Calculated properties

According to WC, MoFe₄ [I4/mmm, #139] has a magnetization M of 1.76 Bohr magnetons per atom.
At the HSE03 level, NaLiCuF₆ [P312, #149] shows a magnetization M of 0.11 Bohr magnetons per atom.
At the PBEsol level, Fe9Se4S4 [I4/mmm] (remark: doubtful) shows a magnetization M of 0.53 Bohr magnetons per atom.
According to r2SCAN+rVV10, a 2D sheet of Mg₂NiBr₆ [C2/m, #12] (1 monolayer) has a magnetization M of 0.22 Bohr magnetons per atom.
According to r2SCAN, FeNi5Pt8In2 [Fmmm] has a magnetization M of 0.60 Bohr magnetons per atom.
According to vdW-DF2, MnFe2Pt2Ni [P4/mmm] (remark: not the ground state) has a magnetization M of 1.76 Bohr magnetons per atom.
According to vdW-DF, the (100) orthorhombic YFO surface (5.5 Å slab) has a magnetization M of 0.67 Bohr magnetons per atom.
According to PBEsol, the (100) Sc₂FeAl₄Ge₂ surface [I4/mmm, #139] (4.0 Å slab) has a magnetization M of 0.17 Bohr magnetons per atom.
According to HSEsol, the (11-20) surface of FePt2 [P63/mmc] (8.6 Å film) has a magnetization M of 1.41 Bohr magnetons per atom.
At the N12 level, the (100) Sr₂CoTcO₆ surface [I4/m, #87] (8.2 Å slab) (remark: not the ground state) shows a magnetization M of 0.20 Bohr magnetons per atom.
According to HSE12s, the (112̄0) PtCoGe surface [P3m1, #156] (8.1 Å slab) has a magnetization M of 0.67 Bohr magnetons per atom.
At the vdW-DF2 level, the (11-20) surface of AcCuF6 [R-3m] (10.7 Å film) shows a magnetization M of 0.25 Bohr magnetons per atom.
At the r2SCAN level, TiMoCo₃Pt₃ [P4̄m2, #115] shows a magnetization M of 0.50 Bohr magnetons per atom.
At the r2SCAN level, the (110) Ga₂V₂O₇ surface [C2/m, #12] (4.9 Å slab) shows a magnetization M of 0.18 Bohr magnetons per atom.
According to LDA, V2CdBr6 [C2/m] has a magnetization M of 0.67 Bohr magnetons per atom.
According to vdW-DF, CrPdAs [Pnma, #62] has a magnetization M of 1.01 Bohr magnetons per atom.
At the LDA level, FeSb₂O₆ [P4₂/mnm, #136] shows a magnetization M of 0.46 Bohr magnetons per atom.
According to PBEsol, a (110) film of CoGaGe (about 10 Å thick (on the ordered crystal's own axes), with Fe for the outermost Co) has a magnetization M of 0.21 Bohr magnetons per atom.
According to OFR2, Fe₂CoAuN [P4/mmm, #123] has a magnetization M of 1.28 Bohr magnetons per atom.
At the r2SCAN level, CaMn₄Ge₆ [I4̄2m, #121] shows a magnetization M of 0.76 Bohr magnetons per atom.
At the HSE06 level, the (100) TiMnO₄ surface [I4̄m2, #119] (5.6 Å slab) shows a magnetization M of 0.50 Bohr magnetons per atom.
According to HSE06, the (101) MnFe₂F₈ surface [I4̄2m, #121] (8.7 Å slab) (remark: not the ground state) has a magnetization M of 1.36 Bohr magnetons per atom.
According to rev-vdW-DF2, Mn4GaGe [Cmcm] has a magnetization M of 1.86 Bohr magnetons per atom.
At the r2SCAN level, FeBi2 [I4/mcm] shows a magnetization M of 0.87 Bohr magnetons per atom.
According to r2SCAN, the (010) surface of BaVS3 [Cmc21] (11.4 Å film) (remark: doubtful: this method may have relaxed the cell to another structure than the given one) has a magnetization M of 0.20 Bohr magnetons per atom.
According to r2SCAN, the (110) Co₄Pt₅Zn surface [P4/mmm, #123] (7.6 Å slab) has a magnetization M of 0.99 Bohr magnetons per atom.
At the r2SCAN level, the (100) EuAu₂Ge₂ surface [I4/mmm, #139] (8.8 Å slab) shows a magnetization M of 1.39 Bohr magnetons per atom.
According to GAM, Fe3Co2 [P4/mmm] has a magnetization M of 2.40 Bohr magnetons per atom.
According to PBEsol, Cu₄MnSe₄ [I4̄2m, #121] has a magnetization M of 0.33 Bohr magnetons per atom.
At the PBEsol level, the (010) Y₂CoSi₂ surface [C2/m, #12] (4.1 Å slab) shows a magnetization M of 0.05 Bohr magnetons per atom.
At the HSE06 level, a sheet of TiMn2S6 [C2/m] (1 layer) shows a magnetization M of 0.67 Bohr magnetons per atom.
At the PBEsol level, the (0001) Fe₃Pt surface [P6₃/mmc, #194] (10.6 Å slab) shows a magnetization M of 2.10 Bohr magnetons per atom.